ordered Ba0.5Sr0.5TiO3 (space group #123), ε_biax = -0.75% in the (001) plane / PET-OMat-S (machine-learned potential) / cell volume per atom: 12.6 Å3/atom